{"compound": "rhombohedral AlLaO3", "space_group": "No. 167", "system": "Mg–Ca complex (Mg(Al)–Ca(La))", "method": "HSE06", "remark": "the host may rearrange around Ca_La–Mg_Al(+2); a level of Ca_La–Mg_Al may be missing; shallow levels aren't counted", "maximum stable defect charge q [e]": 2}